Computed values

r2SCAN+rVV10 gives K3AcU2Te6 [C2/m] a mean electron effective mass of 0.44 electron masses. r²SCAN predicts that tetragonal FeCuP [P4/nmm] has a field gradient Vzz (P) of -3.05 ×10²¹ V/m² and a field gradient's asymmetry (P) of 0.47. r2SCAN+rVV10 gives orthorhombic Ba2LuInSe5 [Cmc2_1] a hole mass (along b) of 0.56 m_e, a hole mass (along c) of 2.1 m_e and a hole mass (along a) of 2.4 m_e. r²SCAN predicts that hexagonal SrGa2 [P6/mmm] has a shear modulus of 36.8 GPa, a Young's modulus of 87.8 GPa, a Poisson ratio of 0.19, a density of 4.90 g/cm³, a hydrostatic bulk modulus of 46.5 GPa and a universal anisotropy index of 0.31. r2SCAN+U predicts that monoclinic VSb(PO4)2 [P2_1/m] has a mean spins with what they induce (V) of 2 μB. r2SCAN+rVV10 gives rhombohedral InGeTe [R-3m] a bulk modulus of 29 GPa. r²SCAN predicts that KHg3F7 [C2/m] has an energy above hull of 29 meV/atom, a cohesive energy of 2.60 eV/atom, a density of 7.25 g/cm³ and a formation energy with spin-orbit coupling of -1.825 eV/atom. r2SCAN+U gives Na3CeI4Br2 [C2] an electrons per atom (filled shells, Ce 5d) of 1.7, an electrons per atom (filled shells, Ce 4f) of 1.2, a band centre from the valence band top (filled shells, Ce 4f) of -0.08 eV, an electrons per atom (filled shells, I 5p) of 5.5, a band centre from the valence band top (filled shells, I 5p) of -1.45 eV and an electrons per atom (filled shells, Br 4p) of 5.6. HSE predicts that Cs2VBr4 [I4/mmm] has a sizes of the largest moments within atomic spheres (V) of 2.61 μB. r²SCAN predicts that Hf4AlGeN2 [P-6m2] has a permittivity at 633 nm (ε1) of 0.18 and a permittivity at 633 nm (ε2) of 17. r²SCAN predicts that CaFe2P2 [I4/mmm] has a colour CIELAB (L*) of 77, a colour CIELAB (a*) of -3, a colour CIELAB (b*) of 9 and a colour CIELAB (C*) of 9. r²SCAN predicts that monoclinic HfZr4N [C2/c] has an absorption of a small sphere in water (400 to 700 nm) of 15 μm²/μm³ and an absorption of a small sphere in water (700 to 1350 nm) of 4.5 μm²/μm³.